First-principles data

At the DFT-r2SCAN level, orthorhombic V₅Cr₅P₆ (Amm2, No. 38) shows a states at the Fermi level of 0.63 per eV per atom.
At the DFT-r2SCAN level, monoclinic SrLa(BO₃)₂ (C2/c, No. 15) shows a states at the Fermi level of 0.22 per eV per atom.
According to DFT-r2SCAN, rhombohedral MnSc₃Hf₃N₈ (R-3m, No. 166) has a states at the Fermi level of 0.11 per eV per atom.
According to DFT-r2SCAN, YbRhGe (Pnma) has a states at the Fermi level of 1.06 per eV per atom.
At the DFT-r2SCAN level, rhombohedral Sc₃WRu₄ (R-3m, No. 166) shows a states at the Fermi level of 0.28 per eV per atom.
At the DFT-r2SCAN level, tetragonal Sr₂Mg₃In₄Al (P-4m2, No. 115) shows a states at the Fermi level of 0.35 per eV per atom.
At the DFT-r2SCAN level, CrPd14Te (P4/mmm) shows a states at the Fermi level of 1.15 per eV per atom.
According to DFT-r2SCAN, Sc4Ag3In (R-3m) has a states at the Fermi level of 0.76 per eV per atom.
At the DFT-r2SCAN level, hexagonal Mo₂GeC (P6₃/mmc, No. 194) shows a states at the Fermi level of 0.51 per eV per atom.
At the r²SCAN+rVV10 level, monoclinic K₂ScPaSe₄ (P2/m, No. 10) shows a states at the Fermi level of 0.38 per eV per atom.
At the r²SCAN+rVV10 level, orthorhombic La₅Sn₂Sb₂ (Cmce, No. 64) shows a states at the Fermi level of 0.72 per eV per atom.
At the r²SCAN+rVV10 level, monoclinic MnAlTe₄ (P2/m, No. 10) shows a states at the Fermi level of 0.41 per eV per atom.
According to DFT-r2SCAN, rhombohedral Mg₂Zr₂C (R-3m, No. 166) has a states at the Fermi level of 0.41 per eV per atom.
At the DFT-r2SCAN level, cubic Sr₂HfIrO₆ (Fm-3m, No. 225) shows a states at the Fermi level of 0.31 per eV per atom.
According to DFT-r2SCAN, orthorhombic La₆Mg₅In (Cmmm, No. 65) has a states at the Fermi level of 1.15 per eV per atom.
At the DFT-r2SCAN level, tetragonal AgAu₁₄Sn (P4/mmm, No. 123) shows a states at the Fermi level of 0.34 per eV per atom.
According to r²SCAN+rVV10, orthorhombic La₂SnP (Cmcm, No. 63) has a states at the Fermi level of 0.48 per eV per atom.
At the DFT-r2SCAN level, orthorhombic Au₁₄GaGe (Amm2, No. 38) shows a states at the Fermi level of 0.25 per eV per atom.
According to DFT-r2SCAN, monoclinic Ca₃CuZn (C2/m, No. 12) has a states at the Fermi level of 0.73 per eV per atom.
At the DFT-r2SCAN level, Ag5Zn2Al2 (P-1) shows a states at the Fermi level of 0.24 per eV per atom.
According to DFT-r2SCAN, tetragonal HfNbMnFe (P4mm, No. 99) has a states at the Fermi level of 0.27 per eV per atom.
At the DFT-r2SCAN level, rhombohedral Fe₄CoGe₂ (R-3m, No. 166) shows a states at the Fermi level of 0.53 per eV per atom.
According to DFT-r2SCAN, monoclinic Ba₂Ir₂GaSn₃ (Cm, No. 8) has a states at the Fermi level of 0.57 per eV per atom.
At the DFT-r2SCAN level, orthorhombic Sc₃Au₄Zn₂ (Amm2, No. 38) shows a states at the Fermi level of 0.69 per eV per atom.